DFT results

compound & symmetry & case & method & remark & result \\
\hline
Ni substitutionals on Ti sites at the (131) TB in C54 TiSi$_2$ & - & solute density 2.74 per nm², axis labels chosen so that a < b < c & LAK + Landauer transport & the same calculation in r2SCAN missed its lab check on pure metals' clean boundaries; may not be converged & RA_doped − RA_clean 0.33 fΩ m²; specific resistance (resistance × area) 2.24 fΩ m²; mean reflection coefficient for electrons 58.4 %; G/A (Landauer) 0.2610 ×10¹⁵ S/m² \\
wet-etch step in which aqueous OH⁻ breaks the Si-O bond of the SiO$_2$ cluster model SiF$_3$-OSiH$_3$ & - & 1 M etchant, 6 more waters treated explicitly, associative channel & ωB97M-V/SMD//B3LYP-D4 & this method missed its lab check & gas-phase electronic energy component of the Gibbs free energy of activation at 25 °C 91.0 kJ mol⁻¹; continuum solvation contribution to ΔG‡ at 25 °C -41.9 kJ mol⁻¹; zero-point vibrational energy (ZPVE) contribution to the Gibbs energy of activation at 25 °C -3.4 kJ mol⁻¹; thermal enthalpy component of the free energy barrier at 25 °C -5.0 kJ mol⁻¹; contribution of the entropy of activation to ΔG‡ at 25 °C (−TΔS‡) 11.8 kJ mol⁻¹ \\
amorphous mixed oxide of indium, gallium and zinc in the atomic proportions 1:3:6 & - & O atom (bonded to 1 Ga and 3 Zn; 3.09 Å from the defect) at an O vacancy (charge +2; the missing O was bonded to 2 Ga and 1 Zn; nearest metals Ga at 1.6 Å, Ga at 2.0 Å, Zn at 2.4 Å, Ga at 3.3 Å and Zn at 3.3 Å) & HSE06 on r2SCAN geometries & such values missed their lab check; a learned potential made the glass; includes a lasting rearrangement of the glass & ¹⁷O QCC (C_Q) 3.74 MHz \\
cubic CaO (1 1 0) & Fm-3m, cubic & 15.2 Å slab model cleaved along a stepped path, 4.79 Å by 6.78 Å cell, O atom 0.01 Å deeper than the atom nearest the vacuum & r2SCAN meta-GGA & - & q$_{Bader}$ -1.54 e; nearest O–Ca separation 2.241 Å \\
orthorhombic Ni$_2$Si & Pnma, orthorhombic & Ti solute, chemical potentials bounded by the elemental phases or spontaneous vacancy formation, competing compounds not considered & r2SCAN meta-GGA & this method missed its lab check & Q (V_Ni mechanism, equilibrium, Ni-rich, from the most stable site) 3.90 eV; activation energy for Ni-vacancy-mediated diffusion at equilibrium under Si-rich conditions, referenced to the most stable site 1.79 eV \\
a-InZnO (In:Zn = 1:5) & - & Zn atom (bonded to 4 O; 3.08 Å from the defect) at interstitial H (charge -1; as a hydroxyl; nearest metals Zn at 2.4 Å, Zn at 2.6 Å, Zn at 2.7 Å, Zn at 2.9 Å and Zn at 3.0 Å) & LAK on r2SCAN geometries & such values missed their lab check; a learned potential made the glass; it may ionize in a larger cell; metals trap two of the electrons, and in HSE06 such forms are almost never as stable as charge +1 & nuclear quadrupole coupling constant C_Q of ⁶⁷Zn -26.9 MHz \\
surface reaction ScCl$_3$(ads) → ScCl$_2$(ads) + Cl(ads) on ScSi(010) with mixed Sc/Si termination (c < a < b) & - & - & harmonic transition-state theory on optB88-vdW//rev-vdW-DF2 & the same calculation in rev-vdW-DF2 missed its lab check on barriers & log10 of the forward rate constant in s⁻¹ at 200 °C 4.8; log10 of the forward rate constant in s⁻¹ at 300 °C 6.2; log10 of the forward rate constant in s⁻¹ at 400 °C 7.2; base-10 logarithm of the per-site reverse rate constant in s⁻¹ at 300 °C and unit coverages 11.0; log₁₀ of the surface reaction probability per collision from the gas phase at 300 °C 0.0 \\
a-GaZnO (Ga:Zn = 1:2) & - & O atom (neighbours Ga at 1.81 Å (which has 3 O), Ga at 1.85 Å (4 O), Zn at 1.92 Å (3 O); 2.54 Å from the defect) at an O vacancy (charge 0; the missing O was bonded to 3 Ga and 1 Zn; nearest metals Ga at 1.6 Å, Ga at 1.7 Å, Ga at 2.1 Å, Zn at 2.4 Å and Ga at 3.1 Å), broadened by 1 eV, energy scale aligned to the experimental peak of ZnO & r2SCAN with half a core hole & not checked against measurements; a learned potential made the glass & absolute height of the 1st of 3 peaks in the oxygen K-edge absorption spectrum 1.25 Mb; O K-edge absorption cross section at the 2nd of 3 peaks 0.57 Mb; oxygen K-edge X-ray absorption cross section at peak 3 of 3 0.53 Mb \\
the reaction Ru(CH3NC(CH3)NCH2)* → Ru* + CH3NC(CH3)NCH2* on Al/Ru-terminated RuAl(110) & - & - & optB88-vdW//rev-vdW-DF2 & the same calculation in rev-vdW-DF2 missed its lab check; the saddle has no imaginary mode on a rigid slab & activation energy (E$_a$) relative to the adsorbed reactant state 0.75 eV \\
wet-etch step in which aqueous HF$_2$⁻ breaks the Si-Ge bond of the SiGe cluster model SiH$_2$(GeH$_3$)-GeH$_3$ & - & 1 M etchant, 6 more waters treated explicitly, associative channel & PBE0-D3(BJ)/SMD//B3LYP-D4 & this method missed its lab check; no saddle was found, so a constrained structure stands in for it & ΔG‡(TS2) with respect to the separated reactants for Si–Ge bond scission at 25 °C 91.0 kJ mol⁻¹; G(TS3) − ΣG(isolated reactants) for Si–F bond making with H transfer at 25 °C 93.5 kJ mol⁻¹ \\
clean β-Si$_3$N$_4$(0001) slab & - & band of the rock of CH3 bonded to C (mixed with the rock of CH3 bonded to N; rock of CH2 bonded to C and N; the 2nd highest in wavenumber of 3 such; 3 modes per cell) at the reacting site after the step Hf(NEtMe)4 → Hf(NEtMe)3* + NEtMe*, supercell cross-section 1.5 nm² & r2SCAN+rVV10 & the product may have lower forms & proportion of the band due to the named motion 36 % \\
the gas-phase abstraction Co(tmeda)Cl2 + O → Co(CH3N(CH2)CH2CH2N(CH3)CH3)Cl2 + OH & - & tmeda: tetramethylethylenediamine & ωB97X-D3(BJ) & - & activation entropy relative to infinitely separated reactants at 298 K and 1 bar, quartet path -158.4 J/(mol K); zero-point energy contribution to the activation enthalpy on the quartet path relative to isolated reactants -7.3 kJ mol⁻¹ \\
clean Mo(100) surface after uptake of 5.1 H atoms/nm² & - & reaction 1/2 H2(g) → H(surface), 0.79 nm^2 surface supercell & RPBE//r2SCAN+rVV10 & r2SCAN+rVV10 missed its lab check; a rebuilt layer, which a real surface needn't reach; r2SCAN+rVV10's magnetism here may be an artefact & cumulative average reaction energy up to this coverage, starting from zero -0.55 eV; mean reaction energy between 2.5 nm⁻² and this coverage -0.45 eV \\
AlN & - & Ca on the Al site paired with Si on the Al site, C1-symmetric defect with net charge +1 & RPBE at r2SCAN's lattice & - & average distance between the defect Si atom and 2 neighboring N atoms 1.749 Å \\
N_2O≡Si dangling bond near the Si(001)/Si$_4$O$_5$N$_2$ interface & - & 1.9 Å into the amorphous Si4O5N2 from interface 1, total charge 0, reaction: Si-Cl + H2O → Si-OH + HCl & r2SCAN+rVV10 & one path at one site in one model; not checked against measurements & relative energy of the initial configuration (zero: neutral passivated defect alone + gaseous H$_2$O) -0.53 eV; relative energy of the final state (zero = neutral passivated site alone + H$_2$O gas) -0.92 eV \\
wurtzite GaN & P63mc & Fe on Ga's site next to In on Ga's site, charge +1, spin 2, about Cs symmetry, nucleus: Ga with 4 N at 1.93 to 1.96 Å, 3.24 Å from the atom with the most spin, mean of 2 alike & PBEsol on HSE06 geometries & the isotropic part lacks core polarization & ⁶⁹Ga isotropic hyperfine coupling 11.7 MHz; Ga-69 dipolar hyperfine constant A$_{dip}$ (A∥ = A$_{iso}$ + 2A_dip) 2.35 MHz \\